* the gas-phase dissociation MoF5 → MoF4 + F: ωB97M-V//ωB97X-D3(BJ) (remark: not checked against measurements) D_0 3.95 eV
* splitting of a free NiH2 molecule into neutral NiH and H fragments: CCSD(T)//ωB97X-D3(BJ) (remark: not checked against measurements; a ground state's spin is unsure) D_0 1.92 eV
* reaction MnO(OH)(g) → MnO(g) + OH(g): ωB97M-V//ωB97X-D3(BJ) (remark: not checked against measurements; spin-contaminated) D_0 3.75 eV
* the gas-phase dissociation Mn(CO)2 → Mn(CO) + CO: r2SCAN-D4//ωB97X-D3(BJ) (remark: not checked against measurements; a ligand is only loosely held, with no true bond) D_0 2.10 eV
* splitting of a free H2NO molecule into neutral NH2 and O fragments: CCSD(T)//ωB97X-D3(BJ) (remark: not checked against measurements) D_0 3.70 eV
* gas-phase dissociation Zr(OMe)3 → Zr(OMe)2 + OCH3: ωB97M-V//ωB97X-D3(BJ) (remark: not checked against measurements; a ground state's spin is unsure; spin-contaminated) D_0 5.08 eV
* reaction CF3CHFCF3(g) → CF3CHF(g) + CF3(g), parent molecule: 1,1,1,2,3,3,3-heptafluoropropane: ωB97M-V//ωB97X-D3(BJ) (remark: not checked against measurements) D_0 4.01 eV
* gas-phase dissociation Hf(CH2Ph)Cl3 → HfCl3 + CH2Ph: ωB97M-V//ωB97X-D3(BJ) (remark: not checked against measurements) D_0 3.05 eV
* gas-phase dissociation HfEt(NMe2)2 → Hf(NMe2)2 + C2H5: PBE0-D3(BJ)//ωB97X-D3(BJ) (remark: not checked against measurements) D_0 2.79 eV
* the gas-phase dissociation BMe2(NHMe) → BMe2 + NHMe: r2SCAN-D4//ωB97X-D3(BJ) (remark: not checked against measurements) D_0 5.21 eV
* the gas-phase dissociation CrOCl2 → CrOCl + Cl: ωB97M-V//ωB97X-D3(BJ) (remark: not checked against measurements) D_0 3.54 eV
* the gas-phase dissociation Bi(OH)2 → Bi(OH) + OH: PBE0-D3(BJ)//ωB97X-D3(BJ) (remark: not checked against measurements) D_0 2.65 eV
* the gas-phase dissociation WO2F → WOF + O: B2GP-PLYP-D3(BJ)//ωB97X-D3(BJ) (remark: not checked against measurements) D_0 7.32 eV
* the gas-phase dissociation VO(OH)3 → VO(OH)2 + OH: ωB97M-V//ωB97X-D3(BJ) (remark: not checked against measurements; unsure, as CCSD(T) disagrees) D_0 3.84 eV
* gas-phase dissociation Hf(NMe2)2(OH) → Hf(NMe2)(OH) + NMe2: B2GP-PLYP-D3(BJ)//ωB97X-D3(BJ) (remark: not checked against measurements) D_0 3.77 eV
* the gas-phase dissociation CoI(CO)2 → CoI(CO) + CO: PBE0-D3(BJ)//ωB97X-D3(BJ) (remark: not checked against measurements) D_0 1.05 eV
* reaction CH2FCH2(g) → CH2F(g) + CH2(g), parent molecule: 2-fluoroethyl radical: CCSD(T)//ωB97X-D3(BJ) (remark: not checked against measurements) D_0 4.25 eV
* gas-phase dissociation SnMe2(OMe) → SnMe(OMe) + CH3: B2GP-PLYP-D3(BJ)//ωB97X-D3(BJ) (remark: not checked against measurements) D_0 1.14 eV
* gas-phase dissociation SiF(NMe2) → SiF + NMe2: ωB97M-V//ωB97X-D3(BJ) (remark: not checked against measurements) D_0 4.21 eV
* splitting of a free MoCl4(NH2) molecule into neutral MoCl3(NH2) and Cl fragments: B2GP-PLYP-D3(BJ)//ωB97X-D3(BJ) (remark: not checked against measurements) D_0 2.64 eV
* the gas-phase dissociation SnMe2Br → SnMe2 + Br: r2SCAN-D4//ωB97X-D3(BJ) (remark: not checked against measurements) D_0 2.67 eV
* reaction RuBr(CO)2(g) → RuBr(CO)(g) + CO(g): CCSD(T)//ωB97X-D3(BJ) (remark: not checked against measurements; a ground state's spin is unsure) D_0 2.09 eV
* the gas-phase dissociation IrF(NH2) → Ir(NH2) + F: CCSD(T)//ωB97X-D3(BJ) (remark: not checked against measurements; a ground state's spin is unsure) D_0 4.75 eV
* gas-phase dissociation SiMe(OH)3 → Si(OH)3 + CH3: CCSD(T)//ωB97X-D3(BJ) (remark: not checked against measurements) D_0 4.15 eV
* reaction SiH3(NCO)(g) → SiH3(g) + NCO(g): ωB97M-V//ωB97X-D3(BJ) (remark: not checked against measurements) D_0 4.99 eV
* the gas-phase dissociation GeH3(OiPr) → GeH3 + OiPr: ωB97M-V//ωB97X-D3(BJ) (remark: not checked against measurements) D_0 3.70 eV
* reaction GaF2(OH)(g) → GaF2(g) + OH(g): B2GP-PLYP-D3(BJ)//ωB97X-D3(BJ) (remark: not checked against measurements) D_0 4.25 eV
* gas-phase dissociation GaMe2(PH3) → GaMe2 + PH3: ωB97M-V//ωB97X-D3(BJ) (remark: not checked against measurements) D_0 0.21 eV
* gas-phase dissociation SiCl3(NMe2) → SiCl3 + NMe2: ωB97M-V//ωB97X-D3(BJ) (remark: not checked against measurements) D_0 4.21 eV
* gas-phase dissociation SiF2(SMe) → SiF2 + SMe: B2GP-PLYP-D3(BJ)//ωB97X-D3(BJ) (remark: not checked against measurements) D_0 1.65 eV
* splitting of a free TaH2F molecule into neutral TaHF and H fragments: CCSD(T)//ωB97X-D3(BJ) (remark: not checked against measurements; a ground state's spin is unsure) D_0 3.30 eV
* gas-phase dissociation Re(O)Me → ReO + CH3: r2SCAN-D4//ωB97X-D3(BJ) (remark: not checked against measurements; a ground state's spin is unsure; lacks the spin-orbit correction) D_0 3.22 eV